Simulation summary

According to HSE, GaAlSe3 (Cc) has a m_h* (harmonic average over directions) of 0.564 m_0.
At the r²SCAN level, a neutral Ga-site vacancy (V_Ga) in TaRh2Ga (P4/mmm) (32 atoms/cell) shows a mean density of states in a window of roughly ±0.4 eV centred on E_F of 0.544 states/eV per atom.